Computed values

interstitial O atom close to the interface between SiO₂ and 4H-SiC(112̄0), 1.0 Å into the amorphous SiO2 from interface 2, bonded to 2 Si at charge +2, bonded to 2 Si at charge -2 by HSE06 (remark: one site in one model) → net spin moment, q = 0 0.00 Bohr magnetons, shortest bond distance from the O atom, to a neighbouring C, charge state 0 1.428 Å, q_IAO(O), charge state 0 -0.65 e
gas-phase protonolysis MoO₂I₂ + (CH₃)₃CNH₂ → MoO₂((CH₃)₃CNH)I + HI by ωB97X-D3(BJ) → ΔS_rxn at 298 K and 1 bar -23.7 J/(mol K), zero-point vibrational energy contribution to the heat of reaction -13.8 kJ mol⁻¹
diamond(100)-(2×1) surface whose dimer atoms each carry one F, etch step (*C)2(*CF)CF + F(g) → (*C)(*CF)CF2 + *C• (F• breaking the C-C back bond), 1.01 nm² cell by rev-vdW-DF2//r²SCAN+rVV10 (remark: r2SCAN+rVV10 missed its lab check on barriers; semilocal DFT tends to lower or remove radicals' barriers) → E(TS) − E(adsorbed state) 2.48 eV, saddle-point energy relative to the separated reactants 2.37 eV, reverse barrier 0.82 eV
Be-doped BP (F-43m, 6.25% of B sites substituted, 2.7×10²¹ cm⁻³), periodic array of neutral dopants, at the undoped r2SCAN lattice, no spin-orbit coupling by r²SCAN (remark: not checked against measurements) → εv − εF for the undoped host with a jellium background at matched hole concentration 0.550 eV
Ti_i in amorphous HfO₂, Fermi level at mid-gap by HSE06 on r²SCAN geometries (remark: not checked against measurements; a learned potential made the glass) → minimum-energy charge state q 4 e
AlN, zirconium–magnesium complex (Zr_Al–Mg_Al), charge +1, spin 1/2, about Cs symmetry, nucleus: Al with 4 N at 1.89 to 1.90 Å, 2.85 Å from the atom with the most spin by PBEsol on HSE06 geometries (remark: rough, as it's sensitive to the k-mesh; the isotropic part lacks core polarization) → ²⁷Al Fermi contact coupling A_iso 3.77 MHz, ²⁷Al anisotropic hyperfine constant b (A∥ = a + 2b) 0.33 MHz
hydroxylated m-HfO₂(1̄11) surface bearing 2.3 terminal and 2.3 bridging OH plus 2.3 H₂O per nm², reaction O-H* + InMe3 → O-InMe2* + CH4 (first ligand exchange), 1.31 nm² cell by transition-state theory on ωB97M-V//r²SCAN+rVV10 (remark: r2SCAN+rVV10 missed its lab check on barriers; other bonds change too) → common logarithm of the rate constant in s⁻¹ for the adsorbed reactant to cross the barrier at 100 °C 4.8, common logarithm of the rate constant in s⁻¹ for the adsorbed reactant to cross the barrier at 200 °C 6.6, common logarithm of the rate constant in s⁻¹ for the adsorbed reactant to cross the barrier at 300 °C 7.8, common logarithm of the rate constant in s⁻¹ for the adsorbed reactant to cross the barrier at 400 °C 8.7
rutile TiO₂, technetium replacing titanium, net spin 2 μB at charge +1 and 3 μB at charge 0 by r²SCAN (remark: depends on the cell's size; such energies were too low in their lab check) → vertical PL energy, conduction band electron captured by the defect at q = +1 0.51 eV, Franck-Condon photoionization energy for electron release from charge 0 1.93 eV
amorphous In-Zn oxide (In:Zn = 1:1), O atom (bonded to 2 In and 1 Zn at 1.98 to 2.06 Å), defect-free, quenched sample 7 by LAK on r²SCAN geometries (remark: such values missed their lab check; a learned potential made the glass) → nuclear quadrupole coupling constant C_Q of ¹⁷O 5.08 MHz
N(CH₃)₂(ads) → CH₃NCH₂(ads) + H(ads) on Al₃Ta(110) (Al termination, O precoverage 8.6 nm⁻²), 1.4 nm² cell by rev-vdW-DF2 (remark: this method missed its lab check on clean surfaces' barriers; the layer has a lower arrangement that the search missed; the surface itself rearranges; counts from the reactant's rearranged layer; the search may have missed a lower arrangement of the layer) → ETS(covered) − ETS(clean), both relative to the gas phase -0.39 eV
single Ti-for-Mo substitution 0.1 Å deep in the Mo/Si-terminated (110) slab of tetragonal MoSi₂ by rev-vdW-DF2 → height h of Ti above the top atoms of the bare surface 0.12 Å, Ti displacement from the ideal lattice site 0.22 Å, d_min(Ti–Si) 2.65 Å, Bader effective charge of Ti 1.10 e, maximum atomic displacement d_max in the host 0.09 Å
Sb-doped MgZnO₂ (Pmc2₁) with 3.12% of the Zn sites replaced by Sb (6.6×10²⁰ cm⁻³), ordered alloy, periodic array of neutral dopants, at the undoped r2SCAN lattice, site symmetry m, no spin-orbit coupling by LAK on r²SCAN geometries (remark: not checked against measurements; another form is close in energy, and other methods may prefer it) → EF relative to the CB edge (undoped host, equal number of excess electrons, jellium countercharge) 0.741 eV
pristine Al(111), N atom (bonded to 2 C and Hf, and to Al of the surface) of intact adsorbed HfCp(NMe2)3, coverage 0.91 per nm² by PBEsol ΔSCF on r²SCAN+rVV10 geometries (remark: not checked against measurements; the hole is probably overscreened in this small cell) → core-level N 1s binding-energy shift (relative to N bonded to 2 C and Hf in gaseous HfCp(NMe2)3, a mean over 3 such atoms, after adding the adsorbate-free surface's work function) 0.49 eV
aqueous WO₂(OH)-OWO₂OH + HF reaction (W–O cleavage, WO₃ cluster model), 1 further explicit water, etchant at 1 mol/L, a path on which the metal first binds the new group by r²SCAN-D4/SMD//B3LYP-D4 (remark: this method missed its lab check; includes the metal's uptake of water; the metal may hold too few waters; forms with a further bridge, which can be much lower, were left out) → ΔGRC relative to isolated reactants (T = 25 °C) 5.5 kJ mol⁻¹, free energy of TS1 (W–F formation with H transfer) relative to the isolated reactants at 25 °C 7.1 kJ mol⁻¹, free energy at 25 °C of the intermediate with the bond unbroken and a new non-aqua ligand on the metal centre, relative to the isolated reactants -40.3 kJ mol⁻¹, ΔG of the product complex vs. separated reactants (25 °C) -5.0 kJ mol⁻¹
H-Ge(111) surface with each top Ge atom singly terminated, etch step (*Ge)SiH2Cl + H2O(g) → *GeH + SiH2Cl(OH)(g) (H2O breaking the last Si-Ge back bond), 1.25 nm² cell by HSE06-D3(BJ)//r²SCAN+rVV10 with a CCSD(T) cluster correction (remark: r2SCAN+rVV10 missed its lab check on barriers) → E_act (adsorbed reactants → TS) 1.33 eV, saddle-point energy relative to the separated-reactant asymptote 1.18 eV, reverse barrier from the adsorbed products 1.93 eV, overall reaction barrier, taken as the greatest climb from any state to a later one on the energy profile including desorption 1.33 eV
glassy ZrSiO₄, reaction Si-O + H2 → Si-H + H-O of one molecule with one Si-O bond, at one 1.64 Å bond picked as typical, with the attacked Si bonded to 4 O, and the leaving O to 2 Si at an angle of 120° to the bond, in the product by r²SCAN+rVV10 (remark: a learned potential made the glass; other bonds change too) → distance between the attacked Si and the leaving O 2.94 Å, distance between the attacked Si and the attacking H of the molecule 1.46 Å, distance between the attacking H of the molecule and the transferred H 2.75 Å, interatomic distance between the departing O and the migrating H 0.96 Å
CH3OH adsorbed on Mo(321) precovered with 5.4 I per nm², 1.11 nm² cell by rev-vdW-DF2 (remark: this method missed its lab check on clean surfaces) → energy of adsorption (negative = exothermic) -0.44 eV, ΔE_ads relative to the clean surface (positive = weaker adsorption) 0.60 eV
Ti3SiC2 [P63/mmc], Cr migration by the vacancy mechanism, on Si's site, paired with a vacancy of Si by r²SCAN (remark: this method missed its lab check; diffusion in real samples may be far faster) → Ea for diffusion, equilibrium cv, vs. bulk Si 2.87 eV
Ni_i in amorphous ZrO₂, charge 0, mean over cells' lowest sites by r²SCAN (remark: a learned potential made the glass) → QB(Ni) 0.24 e, total magnetisation 0.0 Bohr magnetons
one Cs atom on a free-standing 1H-WSe₂ monolayer with an Se tetravacancy, two adjacent sites vacant in both the top and bottom faces, where it lands by r²SCAN+rVV10 (remark: this method missed its lab check) → normal distance to the central plane of the 2D layer 3.76 Å
an N dangling bond (backed by two Si) near the interface of Si3N4 on Si(001), 0.0 Å into the Si from interface 2, total charge -1, reaction: N-H + H in a bond of the channel → bare N + H2 by r²SCAN (remark: one path at one site in one model; the bonds that change differ from those named; the end is hardly a minimum; not checked against measurements) → reverse barrier 0.00 eV, energy change of the reaction (products minus reactants) 1.19 eV
bixbyite In₂O₃ [Ia3̄], fluorine–zinc complex (Fᵢ–Zn_In), in its lowest form at each charge by r²SCAN (remark: not checked against measurements) → relaxation volume ΔV_rel of the -1 charge state, Fermi energy at the valence band edge 2.8 Å3, Ω_rel for q = -1 with EF at the conduction-band minimum -2.6 Å3
non-crystalline In-Ga oxide of metal composition In:Ga = 3:1, O atom (bonded to 3 In; 2.84 Å from the defect) at interstitial H (charge -1; as a hydroxyl; nearest metals Ga at 2.4 Å, In at 2.4 Å, In at 2.5 Å, In at 2.7 Å and In at 3.5 Å) by r²SCAN (remark: not checked against measurements; a learned potential made the glass; metals trap two of the electrons, and in HSE06 such forms are almost never as stable as charge +1; includes a lasting rearrangement of the glass; without the cell's charged background, about 0.2 eV higher per unit of positive charge; with the core hole its sign may differ) → initial-state chemical shift of the O 1s binding energy from its mean in the defect-free film 0.01 eV, initial-state O 1s core-level binding energy shift relative to the same atom in the defect-free structure -0.09 eV
bare Cu(100), Hf atom (bonded to 3 N and 5 C) of intact adsorbed HfCp(NMe2)3, coverage 0.99 per nm² by r²SCAN ΔSCF on r²SCAN+rVV10 geometries (remark: its lab check passed, but had no case like this; its calibration, in a metal, may not carry over; less sure for a transition metal in a compound) → Hf 4f7/2 binding energy (referenced to the Fermi level, calibrated to one measured line) 16.38 eV
Si₂H₆(ads) → 2 SiH₃(ads) on TaSi₂(101̄2) (Si-terminated) with a preadsorbed Cl coverage of 9.2 nm⁻², 1.53 nm² cell by RPBE//rev-vdW-DF2 (remark: the layer has a lower arrangement that the search missed; the surface itself rearranges; counts from the reactant's rearranged layer; the top may be too high, as its layer is in a higher form than the reactant's; may include a further rebuilding of the surface; the layer is metastable; only an estimate, as no saddle converged) → energy of the activated complex relative to the reactant in the gas phase 3.91 eV
hydroxylated monoclinic ZrO2(-111), with 4.5 bridging OH per nm², C atom (in CF; bonded to F, and to O and Zr of the surface) of reacted CF2 (split into CHFO (with OH from the slab, on Zr) and F (on Zr)), coverage 0.75 per nm² by r²SCAN+rVV10 (remark: other products may be lower) → length of the C–F bond 1.32 Å, distance from adsorbate C to the bonded surface O atom 1.28 Å, distance from adsorbate C to the bonded surface Zr atom 2.49 Å, height z (z = 0 at the top heavy atom of the adsorbate-free surface) 0.7 Å
gaseous PtOBr2, name: dibromooxoplatinum by binary-encounter-Bethe (BEB) theory on G0W0 levels//ωB97X-D3(BJ) (remark: not checked against measurements; a ground state's spin is unsure) → ionization rate constant Kiz for Maxwellian electrons at Te = 2 eV 4.2e-16 m³/s, ionization rate constant Kiz for Maxwellian electrons at Te = 3 eV 3.5e-15 m³/s, ionization rate constant Kiz for Maxwellian electrons at Te = 5 eV 2.3e-14 m³/s, ionization rate constant Kiz for Maxwellian electrons at Te = 10 eV 1.1e-13 m³/s
gas-phase ligand exchange TaH3Cp2 + AlCl3 → TaH3CpCl + AlCpCl2 by PW6B95-D3(BJ)//ωB97X-D3(BJ) (remark: not checked against measurements) → TS enthalpy at 298 K relative to separated reactants (singlet pathway, step 1 of 2) 76.8 kJ mol⁻¹
MgO [Fm-3m], Ni on Mg's site, net spin 1 μB at charge +1 and 2 μB at charge 0 by HSE06 (remark: the carrier changes its orbital on the way; from an extrapolated curve; such barriers missed their lab check, and real ones can be far lower) → classical hole capture barrier at charge 0 from the configuration coordinate diagram 0.02 eV
amorphous In-Ga oxide (In:Ga = 1:2), In atom (bonded to 6 O; 3.90 Å from the defect) at an O vacancy holding one H (charge -1; as H on metal; the missing O was bonded to 3 Ga; nearest metals Ga at 1.6 Å, In at 2.2 Å, Ga at 2.3 Å, Ga at 2.9 Å and Ga at 3.4 Å) by LAK on r²SCAN geometries (remark: such values missed their lab check, which had only other elements; a learned potential made the glass; metals trap two of the electrons, and in HSE06 such forms are almost never as stable as charge +1) → ¹¹⁵In quadrupolar coupling constant C_Q -142 MHz
ordered Hf₀.₅Zr₀.₅O₂ [P2₁], tantalum replacing hafnium, an ordered alloy by HSE06 → d_min(Ta–O), q = -5 2.00 Å, off-centre displacement of the Ta atom at charge -5 0.71 Å
dissociation of adsorbed RhH(CO)₄ into adsorbed Rh(CO)₄ and H on CO-precovered Rh(111) (7.9 CO per nm²), 1.01 nm² cell by rev-vdW-DF2 (remark: this method missed its lab check on clean surfaces' barriers; the clean surface was searched harder than the layer; only an estimate, as no saddle converged; the clean surface's value is doubtful) → ETS(covered) − ETS(clean), both relative to the gas phase 1.28 eV